First-principles data

## TaSr2BaN3 (Amm2)
BLYP results
remark: doubtful: it includes the strain energy of another functional's geometry
mixing enthalpy with respect to Cmcm Sr3TaN3 and Cmcm Ba3TaN3: 24.78 meV per atom